DFT results

With HSE06, we obtain for the Ca_{Y}–Si_{Y} complex in cubic yttrium(III) oxide (charge -1, spin 1/2, on the Y site with 6 O at a mean 2.28 Å and the Y site with 6 O at a mean 2.28 Å, about C1 symmetry, nucleus: Y with 6 O at 2.20 to 2.66 Å, with the most spin) (remark: hardly checked against measurements for such a metal; this charge is never the stable one; the orbital term is left out, and may be large; the isotropic part lacks core polarization) a principal ⁸⁹Y hyperfine value (smallest in size) of -72.9 MHz, a principal ⁸⁹Y hyperfine value (middle in size) of -74.0 MHz and a principal ⁸⁹Y hyperfine value (largest in size) of -85.9 MHz.

With HSE06, we obtain for the point defect Y_{Al} in aluminium nitride (AlN) (charge +1, spin 1/2, about Cs symmetry, nucleus: Y with 5 N at 2.14 to 2.84 Å, part of the defect, 2.21 Å from the atom with the most spin) (remark: the isotropic part lacks core polarization) a principal ⁸⁹Y hyperfine value (smallest in size) of 0.75 MHz, a principal ⁸⁹Y hyperfine value (middle in size) of 1.45 MHz and a principal ⁸⁹Y hyperfine value (largest in size) of -41.1 MHz.